Simulation summary

crystal, symmetry, method, result
orthorhombic CeGa4, Imma, DFT-r2SCAN, volume per atom 19.7 Å^3/atom
tetragonal Sc4NiAg3, P4/mmm, DFT-r2SCAN, bulk modulus B 95 GPa